PtSiTa (Pnma) by DFT-r2SCAN -> volume-normalised absorption cross-section of a small spherical particle in water over 400–700 nm 12 μm²/μm³, volume-normalised absorption cross-section of a small spherical particle in water over 700–1350 nm 4.6 μm²/μm³